DD-RSH-CAM gives oxygen-site selenium in wurtzite BeO (space group P6_3mc) a PL band width W(300 K) for electron capture by the +1 state of 0.92 eV.